Calculated properties

r2SCAN ΔSCF on r2SCAN+rVV10 geometries run on hydroxylated wurtzite ZnO(0001) with a bridging OH density of 5.6 × 10¹⁴ cm⁻², surface O atom (bonded to 2 H and Zn; donating an H bond to F, donating an H bond to O; 0.5 Å above the adsorbate-free surface's top heavy atom) beside intact adsorbed MoF6, coverage = 0.92/nm2 (remark: its lab check passed, but had no case like this; the slab has an unscreened polarization field; partly dissociated, with a bond stretched by over 18%; the slab's own field lowers the top's lines by roughly 0.2 eV against the substrate's; a bond of the surface opens) finished: core-level O 1s binding energy (from the vacuum level of the adsorbate-free surface, calibrated to one measured line) = 536.07 eV, core-level O 1s binding-energy shift (relative to the substrate's own line) = 2.79 eV, initial-state part of the O 1s shift (relative to the substrate's own line) = 0.91 eV
r2SCAN ΔSCF on r2SCAN+rVV10 geometries run on a-Al2O3 functionalized with OH at 7.2 groups/nm², surface O atom (bonded to 3 Al; accepting an H bond from N; 2.5 Å below the adsorbate-free surface's top heavy atom) beside reacted ZrCp(NMe2)3 (turned into C11H24N3Zr (with H from the slab, on O)), coverage = 0.45/nm2 (remark: its lab check passed, but had no case like this; one small patch, and a learned potential made the glass; the surface is metastable, as it has a lower form; other products may be lower) finished: core-level O 1s binding energy (from the vacuum level of the adsorbate-free surface, calibrated to one measured line) = 535.42 eV, core-level O 1s binding-energy shift (relative to the substrate's own line) = -0.61 eV, initial-state part of the O 1s shift (relative to the substrate's own line) = -0.42 eV, final-state (screening) part of the O 1s shift (relative to the substrate's own line) = -0.19 eV
r2SCAN ΔSCF on r2SCAN+rVV10 geometries run on α-cristobalite SiO2(101) with 4.9 OCH3 per nm², surface O atom (bonded to Si, and to B of the adsorbate; 1.2 Å below the adsorbate-free surface's top heavy atom) beside reacted BCl3 (split into BCl2 (on O) and CH3Cl (with CH3 from the slab, with no bond to the surface)), coverage 0.61 per nm² (remark: its lab check passed, but had no case like this; other products may be lower) finished: core-level O 1s binding energy (from the vacuum level of the adsorbate-free surface, calibrated to one measured line) = 537.54 eV, core-level O 1s binding-energy shift (relative to the substrate's own line) = 0.69 eV, initial-state part of the O 1s shift (relative to the substrate's own line) = 0.67 eV, final-state (screening) part of the O 1s shift (relative to the substrate's own line) = 0.02 eV
LAK ΔSCF on r2SCAN geometries run on HfO2 (amorphous) contacted on both sides by TiN(001), O atom (bonded to 2 Hf at 1.92 to 2.01 Å with an angle of 130°; 2.6 Å from the defect's centre; 4.2 Å into the amorphous HfO2 from the electrode's outer plane) at F on O's site (2.0 Å into the amorphous HfO2 from the electrode's outer plane) in a stack (remark: atoms' shifts narrowly missed their lab check; one small model of the interface; the stack has a lower, rebuilt form; the oxide's binding energies are probably too high) finished: core-level O 1s binding energy (from the Fermi level, calibrated to one measured line) = 531.01 eV